Q: What does DFT-r2SCAN give for Ca2TiF6 in P-1 (remark: the magnetic order is undecided)?
A: The magnetic moment is 0.04 μB/atom.

Q: What does DFT-r2SCAN give for GdZn3O4 in P21/m (remark: the magnetic order is undecided)?
A: The largest atomic moment is 6.82 μB, the magnetisation is 0.00 T, the size of the spin polarisation at Fermi level is 0.00 % and the lead of parallel spins over the best other order is -6 meV per magnetic atom.

Q: What does r²SCAN+U+rVV10 give for LaVF7 in P21 (remark: the magnetic order is undecided)?
A: The largest atomic moment is 0.77 μB, the magnetisation is 0.09 T and the lead of parallel spins over the best other order is 0.0 meV per magnetic atom.

Q: What does DFT-r2SCAN give for BeB9O13(OH)3 in P1?
A: The energy above competing phases is 47 meV/atom and the cohesive energy is 6.18 eV/atom.